At the DFT-PBEsol level, BeOsSn (I4mm) shows a minimum optical phonon frequency ω_min at the Γ point (imaginary modes negative) of 121.0 cm⁻¹.